Computed values

With PBE, we obtain for rock-salt niobium monocarbide(001) (11.1 Å slab) (remark: doubtful: it includes the strain energy of another functional's geometry) a γ_surf of 1.29 J/m^2. As measured, NbC (Fm-3m) has a mean surface energy of 2.35 J/m².

Calculations on Y2Sc6AlInN10 (Pm) with PBEsol (remark: doubtful) yield an average electron effective mass of 0.31 mₑ.

With LDA, we obtain for Si3GeO8 (P3m1) (remark: doubtful: it includes the strain energy of another functional's geometry) a formation enthalpy of -2.76 eV per atom.

Calculations on a free-standing 2D crystal of germanium selenide (GeSe) with HSE06@PBE yield an E_vac − E_VBM of 4.87 eV.

Calculations on TiW3(010) (Cmmm) (4.5 Å slab) with PBEsol yield a N(E) within ~0.2 eV of EF of 1.439 states/eV per atom.

With PBE, we obtain for a free-standing 2D crystal of W2Mo2SeS3Te4 (remark: doubtful) an E_vac − E_VBM of 5.66 eV.

With PBE+D3(BJ), we obtain for a sheet of Bi2Sb2Se3TeS2 (Pm) (1 layer) an average nearest-neighbour interatomic distance of 2.813 Å, a thickness t measured between outermost atomic centres of 7.246 Å, an a-axis lattice constant of 4.053 Å and a lattice parameter b of 7.013 Å.

With rev-vdW-DF2, we obtain for LiZnPTe4 (I-4) (remark: doubtful: the gap is so narrow that the bands may be inverted) an average electron effective mass of 0.64 mₑ.

With rev-vdW-DF2, we obtain for Sb substituting for Se in WMoSeTe3 (P3m1) (1/4 substitution) an a-axis lattice constant of 3.501 Å, a lattice constant c of 13.67 Å, an average of the 3 shortest interatomic distances from the doping site of 2.739 Å and a relative change in volume per atom of 0.365 %.

Calculations on WSTe (Cm) with PBE+D3(BJ) yield a mean atomic volume of 21.5 Å3/atom.

Calculations on a neutral Te-on-Zn antisite (site 4 of 6) in Zn6S4SeTe (P3m1) (36-atom cell, chemical potentials of the pure elements) with r2SCAN+D3(BJ) (remark: doubtful: it includes the strain energy of another functional's geometry) yield a formation enthalpy of 3.87 eV.

Calculations on a neutral vacant Se site in a sheet of Sc2SeTe2 (supercell size: 35 atoms) with PBEsol (remark: doubtful) yield a vacuum work function of 4.63 eV.